PBEsol+DMFT gives FeCo2Ga [#123] a largest lasting moment of a d shell in the paramagnet of 2.501 μB and a largest instantaneous moment of a d shell of 2.723 μB.
PET-OMat-S (machine-learned potential) gives VW3Pd2 [P4mm] a bulk modulus of 227 GPa.